DFT results

According to r2SCAN+rVV10, rhombohedral CaHgBr2 in R-3m has a ⟨V_Bader⟩(Ca) of 13.5 Å3, a ⟨V_Bader⟩(Hg) of 45.6 Å3 and a ⟨V_Bader⟩(Br) of 39.0 Å3.